Crystal; Symmetry; Case; Functional; Remark; Result
Hf2TiMoN2; Amm2; (010) surface, 14.9 Å film; DFT-LDA; doubtful: it includes the strain energy of another functional's geometry; γ_surf 2.83 J/m^2
orthorhombic Cd3S2Se (010); Fdd2; 12.5-Å-thick slab; HSE; -; electron affinity (EA) 4.18 eV